{"compound": "clean (110) surface of molybdenum", "system": "surface Mo atom (bonded to 10 Mo, and to C and Al of the adsorbate; 0.1 Å above the adsorbate-free surface's top heavy atom; one of 3 alike) beside intact adsorbed AlMe3, coverage 0.89 per nm²", "method": "r²SCAN+rVV10", "remark": "at best metastable, as a reacted form is lower", "min. Mo-Mo bond distance [Å]": 2.70, "upper end of the Mo–Mo bond-length range [Å]": 3.24, "surface–adsorbate Mo–C bond length [Å]": 2.64, "surface–adsorbate Mo–Al bond length [Å]": 2.72}